DFT results

| Crystal | Space group | Functional | Result |
|---|---|---|---|
| BaIrZn2Ge | P4/mmm | r²SCAN | unscreened Drude ħω_p 3.20 eV; minimum unscreened plasma energy over polarizations 3.00 eV; lowest bulk plasmon energy 12.44 eV; solar absorptance αs (opaque) 60 %; T_vis of a 10 nm film 36 %; width of the photon-energy range with hyperbolic dispersion 0.00 eV |
| Pd-Pt-Ag-Al compound PdPtAgAl | P4mm, no. 99 | r²SCAN | density of states at the Fermi level with spin-orbit coupling 0.26 per eV per atom |
| CaY2Ge2 | P4/mbm | r²SCAN | EFG tensor eigenvalue Vzz for Ca 0.36 ×10²¹ V/m²; electric field gradient asymmetry η at the calcium nucleus 0.00; unsigned quadrupole coupling constant (QCC) of Ca 0.351 MHz; highest NQR transition frequency for Ca 0.075 MHz; EFG tensor eigenvalue Vzz for Y 2.60 ×10²¹ V/m²; electric field gradient asymmetry η at the yttrium nucleus 0.63 |
| silver manganese chloride (Ag5Mn2Cl12) | C2/m, no. 12 | HSE | computed bandgap 0.00 eV |
| Gd(SeO4)F | Pnma | r²SCAN | largest local spin moment inside an integration sphere 6.85 μB; mean spin splitting ⟨ΔEs⟩ of the filled bands (topmost 1 eV) 0.010 eV; avg. spin splitting (CBM to CBM + 1 eV) 0.004 eV; total energy of the lowest non-AM ordering minus that of the lowest AM ordering 0.0 meV per magnetic atom |
| C16H24Cl4CuN2 | C2, no. 5 | r²SCAN+rVV10 | effective density of states in the valence band at room temperature 4.3e+20 cm^-3; spacing between the uppermost valence band and the next one of like spin 0.64 eV; splitting between the highest spin-up and highest spin-down valence states 0.39 eV |
| La-Rh-Al compound La2Rh3Al5 | Ibam, no. 72 | r²SCAN | 5d-projected electron count per La site in the occupied bands 2.2; normalized first moment of the occupied La 5d projected density of states about EF -2.32 eV; 4f-projected electron count per La site in the occupied bands 0.2; normalized first moment of the occupied La 4f projected density of states about EF -1.71 eV; 4d-projected electron count per Rh site in the occupied bands 8.4; normalized first moment of the occupied Rh 4d projected density of states about EF -2.52 eV |
| barium aluminum silicide (Ba7Al4Si9) | Fmm2, no. 42 | r²SCAN | DOS(EF) 0.32 per eV per atom |
| magnesium zinc cobalt oxide (Mg6ZnCoO8) | P4/mmm, no. 123 | r²SCAN+U | 3d-projected electron count per Zn site in the occupied bands 9.9; centre of gravity of the occupied Zn 3d states with respect to the top of the valence band -5.17 eV; 3d-projected electron count per Co site in the occupied bands 7.2; centre of gravity of the occupied Co 3d states with respect to the top of the valence band -2.69 eV; 2p-projected electron count per O site in the occupied bands 5.5; centre of gravity of the occupied O 2p states with respect to the top of the valence band -3.23 eV |
| Y-Cu-Ga-Al compound YCu2GaAl | P4/nmm, no. 129 | r²SCAN | closest Cu–Ga contact distance 2.38 Å; closest Cu–Al contact distance 2.46 Å; closest Y–Ga contact distance 3.11 Å |
| Pd-In-Ga compound Pd8In2Ga | Immm, no. 71 | r²SCAN | DOS(EF) 0.29 per eV per atom |
| C12H21NO | P21, no. 4 | r²SCAN+rVV10 | elastic constant C44 8.6 GPa; elastic constant C55 6.6 GPa; elastic constant C66 9.6 GPa; elastic constant C15 0.7 GPa; elastic constant C25 2.2 GPa; elastic constant C35 1.9 GPa |
| Mg2PdCuGe2 | Ibam | r²SCAN | volume-normalised absorption cross-section of a small spherical particle in water over 400–700 nm 26 μm²/μm³; volume-normalised absorption cross-section of a small spherical particle in water over 700–1350 nm 4.8 μm²/μm³ |
| Fe2Pd9Zn | P4/mmm | r²SCAN | closest Fe–Pd contact distance 2.68 Å; dNN(Pd–Pd) 2.72 Å; closest Pd–Zn contact distance 2.73 Å |
| Rh3IrGe4 | Pm | r²SCAN | bulk modulus K 172 GPa |
| Ce2PuO4Se | P4/mmm, no. 123 | r²SCAN+U | formation enthalpy -3.49 eV per atom |